{"formula": "rhombohedral NiO₄Pb₃", "sg": "R3̄c", "xc": "HSE06", "largest spin moment on one atom [μB]": 1.506}
{"formula": "tetragonal Hf₃Mn₄Ta", "sg": "P4/mmm", "xc": "PBEsol", "lattice constant a [Å]": 3.092, "lattice constant c [Å]": 12.40, "density [g/cm³]": 13.11, "mean distance to the nearest neighbour [Å]": 2.665}
{"formula": "Ru2Al3", "sg": "I4/mmm", "case": "at 7.5 GPa", "xc": "r²SCAN", "change in volume [%]": -3.486}
{"formula": "tetragonal AgCa₂", "sg": "I4/mcm", "xc": "r²SCAN-L", "remark": "doubtful: it includes the strain energy of another functional's geometry", "formation energy [eV/atom]": -0.21}